r²SCAN run on IrZrSi, film, in (100) orientation,, ca. 13 Å thick, outermost silicon exchanged for tin finished: work function = 4.43 eV
r²SCAN+D3(BJ) run on Rh3P2 [C222] finished: density of states within about 0.4 eV of the Fermi level = 0.488 states/eV per atom